First-principles data

We ran DFT (PBEsol) on Ag3AsSe3 in R3c and found that its hole mass (harmonic mean over directions) is 0.348 m_e.